Simulation summary

With rev-vdW-DF2, we obtain for HCO(ad) → CH(ad) + O(ad) on Al/Co-terminated CoAl(110) precovered with Al(CH3) at 3.3 × 10¹⁴ cm⁻² (0.91 nm² surface supercell) (remark: the program warned about an electronic state) a r(C···O) of the scissile bond in the transition structure of 1.73 Å, a magnitude of the TS imaginary frequency with the slab atoms held fixed of 462 cm^-1, a q_ads(TS), net Bader charge of -1.62 e and a zero-point energy contribution to the forward activation barrier of -0.05 eV.
With rev-vdW-DF2, we obtain for COOH(a) → CO(a) + OH(a), Ti5Si3(0001), Si/Ti termination (remark: the program warned about an electronic state) a r(C···O) of the scissile bond in the transition structure of 1.80 Å, a magnitude of the TS imaginary frequency with the slab atoms held fixed of 357 cm^-1, a q_ads(TS), net Bader charge of -1.39 e and a zero-point energy contribution to the forward activation barrier of -0.05 eV.